Computed values

Q: What does PBE perturbation theory for the electronic part and Born charges, with r2SCAN-D4 force constants give for CHA zeolite SiO$_2$ containing 6 –CF$_2$– linkages?
A: The static permittivity is 3.15.